First-principles data

## a free-standing (001) film of 6 cation layers cut from tetragonal (P42/nmc) HfO2, indexed on a 3.6 × 3.6 × 5.2 Å cell, with 2 NH3 taken up on each face per 25 Å² cell
one-shot HSE06 on r2SCAN+rVV10 orbitals and geometries results
remark: not checked against measurements; it may have no barrier to the lower form; sensitive to the arrangement of H; only metastable
change in ionization potential relative to the bare film (from the bulk VBM, averaged over both surfaces): -3.67 eV

## freestanding (110)-oriented ZrO₂ thin film 8 cation layers thick, cut from the ferroelectric orthorhombic Pca2_1 phase, polar along c, each face carrying 4 H₂O per 37 Å² surface cell
one-shot HSE06 on r2SCAN+rVV10 orbitals and geometries results
remark: not checked against measurements; some molecules are loosely bound and turn easily; sensitive to the arrangement of H
change in ionization potential relative to the bare film (from the bulk VBM, averaged over both surfaces): 0.70 eV